Calculated properties

compound; symmetry; theory; formation enthalpy [eV/atom]
TaAu5; C2/m; r2SCAN; 0.0
Cd4Sn4O11; P1; r2SCAN; -1.5